DFT results

1. BaSrZnO2Br2 (Cm): PBEsol mean electron effective mass 0.36 m_e
2. Ba2SrCaO8 (Immm): r²SCAN mean electron effective mass 0.66 m_e